Calculated properties

When SrBe2As2 (space group I4/mmm) is calculated with BEEF-vdW, the elastic Debye temperature is 314.8 K.
When Mo$_2$NiRu (space group Pmmm) is calculated with MACE-MPA-0 (machine-learned potential), the elastic Debye temperature is 411.5 K.
When AlInK$_2$O$_4$ (space group P2/m) is calculated with PBEsol, the elastic Debye temperature is 517.0 K.
When Pb$_4$SSe$_2$Te (space group Cmmm) is calculated with LDA, the elastic Debye temperature is 215.5 K.
We ran PET-MAD-S 1.6 (machine-learned potential) on AlCuMgS$_4$Zn (space group I$\bar{4}$) and found that its elastic Debye temperature is 373.7 K.
We ran PBEsol on HfLa$_2$MgO$_6$ (space group R3) and found that its elastic Debye temperature is 396.8 K.
When Ti3MoCN3 (space group Pmm2) is calculated with PBEsol, the elastic Debye temperature is 844.0 K.
We ran SevenNet-0 (machine-learned potential) on In5P2As3 (space group C2) and found that its elastic Debye temperature is 217.7 K.
We ran PBEsol on Cl$_4$Cs$_2$InK (space group P2/m) and found that its elastic Debye temperature is 150.3 K.
When Si$_2$Sn (space group I$\bar{4}$m2) is calculated with r²SCAN, the elastic Debye temperature is 398.9 K.
When V4C3O (space group Cmmm) is calculated with PBEsol, the elastic Debye temperature is 891.6 K.
We ran vdW-DF2 on CdPbSe$_2$ (space group P4/mmm) and found that its elastic Debye temperature is 198.8 K.
When MnP-type IrSi is calculated with PBEsol, the elastic Debye temperature is 377.9 K.
When Rb$_2$Te$_5$ (space group C2/m) is calculated with r²SCAN, the elastic Debye temperature is 124.7 K.
When C$_2$Ta$_2$Ti (space group Immm) is calculated with HSE06, the elastic Debye temperature is 476.1 K.
When CsRbCdBe2O4 (space group Cm) is calculated with PBEsol, the elastic Debye temperature is 250.6 K.